Simulation summary

WC predicts that Cu3Au5 (I4/mmm) (-1.6% uniaxial strain along [110]) has a near-Fermi-level density of states (DOS, window half-width ≈ 0.2 eV) of 0.281 states/eV per atom.

PBEsol gives rhombohedral ordered In₁.₅Ga₀.₅O₃ (R3) ((0001) biaxial strain, ε = -0.8%) an out-of-plane strain ε_⊥ for the (0001) orientation of 0.799 %.

HSE06 predicts that a sheet of PbCl2 (+1.5% biaxial strain in its plane) has an ionization energy of 7.9 eV.

PET-OMAD-S (machine-learned potential) gives trigonal InAlNAs (P3m1) a formation enthalpy of -0.2 eV/atom.

PBE+U predicts that AgNiSnO4 (Imma) has a highest spin moment of any atom of 1.690 μ_B.

HSE06 gives zinc blende Si₀.₅Ge₀.₅ a calculated E_g^dir of 2.691 eV.

LDA predicts that In4PAs2Sb (Pm) (-1% uniaxial strain along [010]) has a length of lattice vector a of 6.115 Å, a cell length b of 4.260 Å, a lattice parameter c of 8.635 Å, a density of 5.623 g/cm³, a ⟨d_NN⟩ of 2.596 Å and a minimum first-shell distance around In of 2.547 Å.

PBEsol predicts that CaCd2P2 (P-3m1) (at 6 GPa) has a m_h* (harmonic average over directions) of 0.190 m_e.

GW (G0W0@PBE) gives trigonal ordered In₀.₂₅Al₀.₇₅N (P3m1) a calculated E_g^dir of 2.403 eV.

rev-vdW-DF2 predicts that tetragonal ordered Ge₀.₅Sn₁.₅ZnO₃ (P4mm) has a calculated E_g^dir of 1.699 eV.

PBEsol predicts that L10 PdPt has a near-Fermi-level density of states (DOS, window half-width ≈ 0.2 eV) of 1.821 states/eV per atom and an avg. Fermi velocity v_F of 3.357 10⁵ m/s.

PET-OMat-S (machine-learned potential) predicts that K3Na3Li6As4 (Cm) (remark: without LO-TO splitting) has a top zone-centre optical mode of 526 1/cm.